Simulation summary

PET-OMAD-S (machine-learned potential) predicts that intermetallic ScGaAl (P-6m2, No. 187) has a bulk modulus K of 86 GPa. DFT (LDA) predicts that Pb3ZnSe3Te (R3m, No. 160) (fixed Pb3CdSe3Te cell) has a computed lowest direct bandgap of 0.587 eV. MACE-MPA-0 (machine-learned potential) predicts that Ca4AsSe2Cl (I4/mmm, No. 139) has an enthalpy of formation of -1.87 eV/atom. r²SCAN+rVV10 predicts that Li2Pb2S3 (C2/m) has an enthalpy of formation of -1.05 eV/atom.